Computed values

HSE06 gives LiScTe₂ [Pnnm] (remark: doubtful: it includes the strain energy of another functional's geometry) an energy relative to the P-3m1 order of 41.63 meV/atom.
HSE06+D3(BJ) predicts that ZrSi₃S₈ [P2/m] (remark: doubtful: it includes the strain energy of another functional's geometry) has an energy relative to the P-3m1 order of -21.67 meV/atom.
r2SCAN+rVV10 predicts that Ru₂SiGe [P3m1] (remark: doubtful: it includes the strain energy of another functional's geometry) has an energy relative to the P-3m1 order of 8.411 meV/atom.
N12 gives SrLaZn₂Si₂ [C2/m] (remark: doubtful: it includes the strain energy of another functional's geometry) an energy relative to the P-3m1 order of 17.04 meV/atom.